r²SCAN run on NiAl (Pm-3m), Mn-O pair (Mn on Al's site and O off-centre on a vacant Ni site), CsCl type structure, 108-site supercell, 3.24 Å apart, on lattice sites 2.48 Å apart, sharing 1 host neighbour, O beside 4 Al and 1 Ni finished: shortest oxygen-aluminum distance = 1.98 Å, off-center displacement of O = 1.17 Å